Computed values

[HSEsol+SOC] rhombohedral Ga3 P1 Sb2 (space group R3): calculated gap between filled and empty levels = 0.029 eV
[r2SCAN+D3(BJ)] orthorhombic silver tricyanomethanide (space group Ima2), isolated sheet, 1-layer: cleavage energy = 0.3 J/m2
[optB88-vdW] Ca6AuAg (space group I4/mmm), (100) surface, 7.8 Å film (remark: doubtful): density of states within about 0.2 eV of the Fermi level = 0.996 states/eV per atom
[HSE06] Hf1 Ir1 Sn1, (110)-cut slab, ca. 9 Å thick, outermost iridium exchanged for ruthenium (remark: doubtful: this k-mesh is coarse for a metal): work function = 3.9 eV